DFT results

crystal  space group  system  method  remark  net p spin on the atom (in its PAW sphere) [electrons]
bixbyite In2O3  Ia-3  (V_O + V_In) complex, charge 0, spin 1/2, on the In site with 6 O at a mean 2.19 Å, about C1 symmetry, nucleus: O with 3 In at 2.17 to 2.28 Å, with the most spin  HSE06 hybrid DFT  this charge is never the stable one  0.719
alpha-quartz SiO2  P3221  (H_i + Ga_Si) complex, charge +1, spin 1/2, about C1 symmetry, nucleus: O with 1 Si at 1.70 Å and 1 Ga at 1.91 Å, with the most spin  HSE06 hybrid DFT  HSE06, which gave the structure, may spread the hole too far  0.643
InGaZnO4  P2/m  (H_i + Zn_Ga) complex, Ga and Zn ordered in rows, charge +1, spin 1/2, about C1 symmetry, nucleus: O with 1 Ga at 1.94 Å and 2 Zn at 2.05 to 2.06 Å, with the most spin  HSE06 hybrid DFT  -  0.614
monoclinic ZrO2  -  point defect Zr_i, charge -1, spin 1/2, about C1 symmetry, nucleus: O with 5 Zr at 2.12 to 2.34 Å, 4.71 Å from the atom with the most spin  HSE06 hybrid DFT  -  0.004
beta-Si3N4  P63/m  O on N's site next to a vacancy of N, charge -1, spin 1/2, on the N site with 3 Si at a mean 1.73 Å and the N site with 3 Si at a mean 1.74 Å, about Cs symmetry, nucleus: N with 3 Si at 1.68 to 1.73 Å, 3.23 Å from the atom with the most spin, mean of 2 alike  HSE06 hybrid DFT  -  0.002
α-Al2O3  -  point defect Fe_Al, charge -1, spin 2, about C1 symmetry, nucleus: O with 3 Al at 1.82 to 1.94 Å and 1 Fe at 1.95 Å, 1.95 Å from the atom with the most spin  HSE06 hybrid DFT  -  0.044
monoclinic HfO2  P21/c  point defect Ni_Hf, charge -2, spin 1, about C1 symmetry, nucleus: O with 3 Hf at 2.08 to 2.20 Å and 1 Ni at 2.30 Å, 2.3 Å from the atom with the most spin  HSE06 hybrid DFT  -  0.020
anatase TiO2  -  point defect Al_Ti, charge 0, spin 1/2, about Cs symmetry, nucleus: O with 1 Al at 1.94 Å and 2 Ti at 2.07 to 2.28 Å, with the most spin  HSE06 hybrid DFT  a lower, rearranged state exists  0.700
AlN  -  point defect Al_N, charge +3, spin 1/2, about C1 symmetry, nucleus: N with 4 Al at 1.87 to 1.92 Å, 2.8 Å from the atom with the most spin  HSE06 hybrid DFT  this charge is never the stable one  0.037
Si2N2O  Cmc21  vacancy of O next to a vacancy of O, charge +1, spin 1/2, about Cs symmetry, nucleus: N with 3 Si at 1.69 to 1.75 Å, 1.69 Å from the atom with the most spin, mean of 2 alike  HSE06 hybrid DFT  this charge is never the stable one  0.035
ZnO  -  point defect O_i, charge +1, spin 1/2, about C1 symmetry, nucleus: O with 1 O at 1.32 Å and 2 Zn at 2.07 Å, part of the defect and with the most spin, mean of 2 alike  HSE06 hybrid DFT  -  0.370